Computed values

intermediate in the aqueous cleavage of the Si-O bond of Si(CH3)3-OSiH3 (a cluster model of a low-k organosilicate) by HF, 3 further explicit waters, etchant at 1 mol/L, associative path; at this point: adduct
functional: B3LYP-D4/C-PCM
silicon–oxygen separation along the bond to the leaving group: 1.857 angstrom
interatomic distance between Si and F in the new bond: 1.953 angstrom
angle subtended at the central atom by the added group and the leaving group: 171 degrees

nickel monosilicide (NiSi) (Pnma), W substitutional on Ni (W_Ni)
functional: DFT (r2SCAN)
relaxation volume in a 192-site supercell: 8.6 Å3
shortest defect–Si distance: 2.36 angstrom
Δr(W), displacement of the defect atom from the site centre: 0.16 angstrom
Bader charge of the W defect atom: 0.13 e

an extra Cd atom in hydrogenated amorphous silicon nitride (SiN:H) with 20% H, Fermi level at mid-gap
functional: HSE06 on r²SCAN geometries
remark: not checked against measurements; the glass is a bond-switching model; no lower charge was tried
lowest-energy charge state: 0.00 e

SiHF-Si + OH⁻ reaction in water (Si–Si cleavage, (100)-like edge of the H-capped Si10 cage), 3 additional explicit water molecules, 1 M etchant, associative mechanism
functional: r²SCAN-D4/SMD//B3LYP-D4
remark: this method missed its lab check
reactant-complex free energy at 25 °C, referenced to the free reactants: 39.4 kJ mol⁻¹
G(first intermediate, adduct) − G(separated reactants) at 25 °C: -23.2 kJ mol⁻¹
Gibbs free energy of the second intermediate (bond cleaved, new group on the central atom) relative to the separated reactants at 25 °C: -23.7 kJ mol⁻¹
free energy of the H-transfer transition state TS3 relative to the isolated reactants at 25 °C: -22.1 kJ mol⁻¹
relative Gibbs energy of the post-reaction complex (25 °C, separated reactants as zero): -91.1 kJ mol⁻¹

parallel bilayer of MoSe2 on WSe2 midway between AbA BcB and AbA CaC stacking, atomic planes listed from the bottom, A/B/C for anions, layers strained to share one in-plane unit cell
functional: r²SCAN+rVV10
remark: not checked against measurements
energy relative to AbA BcB stacking: 15.25 meV per unit cell
interlayer distance between facing atomic planes: 3.380 angstrom
potential step ΔV (upper minus lower vacuum): -31.2 mV

oxygen vacancy in an O-rich W(110)/a-HfO2/W(110) stack (6.2 additional O per nm²), interface 1, 1.5 Å from the electrode's outermost plane, site bonded to 1 Hf and 2 W, 8.8×10¹³ /cm²
functional: DFT-PBEsol
remark: one site in one model
Bader charge transfer from defect to electrode, in electrons gained by the electrode: 0.88

NH3* + O* → NH2* + OH* on Mo(110) (10.7 O/nm² precoverage), supercell area of 1.12 nm²
functional: r²SCAN+rVV10//rev-vdW-DF2
remark: the same calculation in rev-vdW-DF2 missed its lab check on clean surfaces' barriers; the layer has a lower arrangement that the search missed; the layer rearranges into a higher form than its reference, and a lower one may exist
reaction barrier referenced to the separately adsorbed reactants: 1.25 eV
ETS − E(separately adsorbed products): 1.12 eV
transition-state destabilisation relative to the clean surface, both energies referenced to the gas (positive = less stable): 0.55 eV

AlMeCl2 adsorbed on TiN(111), with a full layer of NH in the places of the next N, 1.08 intact molecules per nm²
functional: r²SCAN+rVV10
remark: an idealized termination
closest bonding distance of adsorbate Al to surface N: 1.93 angstrom
min. d(H···Cl), H-bond with surface N-H as the donor: 2.34 angstrom
largest change in Al-Cl bond length on adsorption: 0.113 angstrom
largest change in Al-C bond length on adsorption: 0.039 angstrom
largest change in C-H bond length on adsorption: 0.006 angstrom

Ti2Pd3 (Cmcm), structure relaxed with r2SCAN, axes chosen so that a > b > c
functional: DFT-PBEsol
vF (Fermi-surface average): 2.94 ×10⁵ m/s

InAl7N8 (Cm), Mo on Al's site, an ordered alloy, on the 4b site with 4 N neighbours at a mean 1.90 Å
functional: r²SCAN with HSE06 band edges
remark: less sure for a partly filled d or f shell; an unsure finite-size correction; the host's gap may be too narrow
(3+/2+) CTL above the VBM: 1.15 eV
(3+/2+) CTL below the CBM: 3.38 eV

α-cristobalite SiO2(101) with 4.9 single silanols per nm², O atom (in C2H7HfO3Zn; bonded to Zn and Hf; accepting an H bond from O) of the adsorbed product of the step Hf-O-H* + ZnEt2 → Hf-O-ZnEt* + C2H6 (earlier: HfCl4 binds at O-H and loses Cl as HCl, then H2O replaces the grafted group's Cl with OH, releasing HCl (three times)), coverage 0.61 per nm²
functional: r²SCAN on r²SCAN+rVV10 geometries
remark: the product may have lower forms
Bader atomic charge q(O) in the electronic ground state: -1.26 e
Q_Bader of O (final state, incl. core-hole charge): -0.75 e
Bader electrons gained by the adsorbate upon core-hole creation (overestimates the charge transfer): 0.19

diarsenic triselenide (As2Se3) (C2/m), interstitial Ni atom (Ni_i)
functional: r²SCAN+rVV10 with HSE06 band edges
remark: a lower state may be missing; a charge may not be stable; such peaks were too low in GaN; this method missed its lab check on levels
peak emission energy Eem for electron capture at charge +1 (if radiative): 0.46 eV

Pt(CO)2(ads) → Pt(CO)(ads) + CO(ads) on PtSi(011) with Si termination, axes b < a < c
functional: r²SCAN+rVV10//rev-vdW-DF2
remark: the same calculation in rev-vdW-DF2 missed its lab check
energy barrier for the surface reaction from the adsorbed initial state: 0.75 eV

the gas-phase dissociative electron attachment e⁻ + IrH(PF3) → IrH + PF3⁻
functional: B2GP-PLYP-D3(BJ)//ωB97X-D3(BJ)
remark: not checked against measurements; includes a large, rough spin-orbit shift
thermochemical threshold at 0 K: 2.89 eV

clean GaN(0001)-2×2 with Ga adatoms, strained by −3.0% in its plane, neutral Al atom on Ga's site, 0.99 nm² cell
functional: r²SCAN+rVV10
mean length of the Al atom's bonds to the host (in an adatom's place): 2.45 Å
mean length of the Al atom's bonds to the host (in the top atomic layer (a site that bears an adatom)): 2.02 Å
mean length of the Al atom's bonds to the host (in the top atomic layer (a threefold site)): 1.81 Å
mean distance from Al in the third atomic layer to its bonded host neighbours: 1.85 angstrom
mean length of the Al atom's bonds to the host (in the fifth atomic layer): 1.86 Å

rutile tin(IV) oxide (P42/mnm), Mg substitutional on Sn (Mg_Sn), defects of charge -2 at 1×10²⁰ cm⁻³, no scattering by free electrons or holes, mean over crystal directions
functional: PBEsol (partly with r²SCAN force constants) + T-matrix and Boltzmann transport
remark: the same calculation in r2SCAN missed its lab check on dopants that give free carriers; the defect's scattering is probably a little low
phonon heat conductivity at a temperature of 200 K: 46.6 W/(m K)
phonon heat conductivity at a temperature of 400 K: 22.9 W/(m K)
phonon heat conductivity at a temperature of 600 K: 15.2 W/(m K)

gas-phase reaction SbOBr3⁺ → SbOBr2⁺ (rearranged) + Br
functional: ωB97M-V//ωB97X-D3(BJ)
remark: not checked against measurements
fragmentation energy at 0 K: 1.06 eV

single Pb atom on unsupported graphene with a 5-7-7-5 Stone-Wales defect
functional: HSE06+rVV10 on r²SCAN+rVV10 geometries
remark: the same calculation in r2SCAN+rVV10 missed its lab check
−ΔE_ads at the most stable site, relative to the free atom: 1.14 eV
transition-state energy relative to the isolated atom, for passage through the sheet: 7.42 eV
ΔE at the most stable site, relative to an adatom on the defect-free sheet: -0.68 eV
energy difference between the penetration transition state and an adatom on the pristine sheet, positive if the transition state is higher: 7.88 eV

amorphous Si3N4 surface with 4.3 NH2 nm⁻² and 4.3 NH nm⁻², reaction N-H* + Mo(NMe2)4 → N-Mo(NMe2)3* + HNMe2 (Mo(NMe2)4 = tetrakis(dimethylamido)molybdenum), surface cell area 1.16 nm²
functional: optB88-vdW//r²SCAN+rVV10
remark: not checked against measurements; a structure isn't fully relaxed; its edge-sharing tetrahedra may be unusually reactive; one patch of a glass that a learned potential made; the gaseous product is hardly bound there; the slab has a lower form
energy of the adsorbed products relative to the separated reactants: -0.51 eV

c-elemental silicon, interstitial Nb atom (Nb_i), charge 0, spin 1/2, about C3v symmetry, nucleus: Si with 4 Si at 2.35 to 2.48 Å and 1 Nb at 2.74 Å, 2.74 Å from the atom with the most spin, mean of 3 alike
functional: PBEsol on HSE06 geometries
remark: sensitive to the k-mesh
Voronoi atomic spin population ρ: 0.056 electrons

HfO2:(Al,Ta) in the polar Pca2₁ phase, on 6.25% and 6.25% of cation sites respectively, σ = 0, Hf28Al2Ta2O64 SQS (one configuration), lowest path found for P reversal of 32 f.u., no constraint on the path
functional: r²SCAN+rVV10
saddle-point volume per cation site: 33.06 Å3
calculated electronic band gap (at the transition state): 4.39 eV

peroxo defect of charge +2 arising from hole self-trapping in noncrystalline In-Ga oxide (In:Ga molar ratio 1:2), residing within a few Å of an O atom with states at the top of the valence band, original first shell: Ga at 1.85, 1.89 and 1.92 Å
functional: DFT (r2SCAN)
remark: a learned potential made the glass; not checked against measurements, and a related check on crystals missed; a single hole may be bound too weakly; one site in one model
effective correlation energy U_eff: -0.49 eV

bare (001) surface of monoclinic HfO2, surface Hf atom (bonded to 5 O, and to O of the adsorbate; 0.8 Å below the adsorbate-free surface's top heavy atom) beside intact adsorbed MeOH, θ = 0.95 nm⁻²
functional: HSE06 ΔSCF on r²SCAN+rVV10 geometries
remark: its lab check passed, but had no case like this; the surface is metastable, as it has a lower form; its calibration, in a metal, may not carry over; at best metastable, as a reacted form is lower; less sure for a transition metal in a compound
binding energy Eb of the hafnium 4f7/2 level with respect to the vacuum level of the surface without adsorbates (calibrated to one measured line): 22.23 eV

amorphous In-Ga-Zn oxide (In:Ga:Zn = 2:1:2), O atom (bonded to 1 In and 2 Zn; 3.13 Å from the defect) at interstitial H (charge +1; as a hydroxyl; nearest metals In at 2.5 Å, Zn at 2.7 Å, In at 2.8 Å, Ga at 2.9 Å and In at 3.1 Å)
functional: DFT (r2SCAN)
remark: such values missed their lab check; a learned potential made the glass
NQCC C_Q for ¹⁷O: 4.18 MHz
EFG asymmetry parameter η: 0.48